According to HSE06, orthorhombic BeRh₂O₄ (Pnma) has an E_f of -1.43 eV atom⁻¹.